| Compound | Space group | Case | Functional | Remark | Result |
|---|---|---|---|---|---|
| HgZnSTe | #25 | -0.8% equibiaxial strain in (001) | Stillinger-Weber (force field) | - | energy relative to the unstrained cell 0.772 meV/atom; mean in-plane stress, positive in tension -0.578 GPa |
| Ag | #166 | under uniaxial strain of +3% in the [1-100] direction | r²SCAN | doubtful | energy relative to the unstrained cell 4.111 meV/atom |
| PbFI | - | two-dimensional structure, in-plane strain: +1.5%, biaxial | vdW-DF-cx | - | energy relative to the unstrained cell 2.400 meV/atom; mean in-plane stress, positive in tension 0.828 N/m |
| WTi2VS8 | #35 | +1.2% equibiaxial strain in (001) | PET-MAD-S 1.6 (machine-learned potential) | - | energy relative to the unstrained cell 3.112 meV/atom; mean in-plane stress, positive in tension 2.172 GPa |